Simulation summary

DFT-PBEsol predicts that the Rh8Cu(110) surface in No. 139 (5.6 Å thin film) has an electronic DOS in a window of about ±0.2 eV centered on the Fermi energy of 1.445 states/eV per atom.
DFT-r2SCAN gives the (100) surface of Ag2Te2Se in C2/m (3.5 Å film) an electronic DOS in a window of about ±0.2 eV centered on the Fermi energy of 0.590 states/eV per atom.
DFT (LDA) gives RhNiP in No. 129 an electronic DOS in a window of about ±0.2 eV centered on the Fermi energy of 0.137 states/eV per atom.
DFT-PBEsol gives the (100) surface of Y4SiGeS2 in I-4m2 (11.3 Å film) an electronic DOS in a window of about ±0.2 eV centered on the Fermi energy of 0.259 states/eV per atom.
DFT-r2SCAN gives the (100) surface of KAgF3 in Pnma (9.2 Å film) an electronic DOS in a window of about ±0.2 eV centered on the Fermi energy of 0.242 states/eV per atom.
r²SCAN+rVV10 predicts that a free-standing 2D crystal of Mn2Ga2Se5 in No. 164 (number of layers: 2) (remark: not the ground state) has an electronic DOS in a window of about ±0.2 eV centered on the Fermi energy of 0.058 states/eV per atom and a highest spin moment of any atom of 4.524 Bohr magnetons.
DFT-PBEsol predicts that the (100) surface of Ti5Au2Al in I4/mmm (6.0 Å film) has an electronic DOS in a window of about ±0.2 eV centered on the Fermi energy of 1.362 states/eV per atom.
DFT (LDA) gives Nb4AlC2P in No. 187 an electronic DOS in a window of about ±0.2 eV centered on the Fermi energy of 0.387 states/eV per atom.